DFT results

formula	space group	case	method	calculated band gap [eV]
monoclinic zinc gallium aluminum oxide (Zn<sub>2</sub>GaAl<sub>3</sub>O<sub>8</sub>)	Cm	-2% [001] uniaxial strain	HSE06@PBE	4.0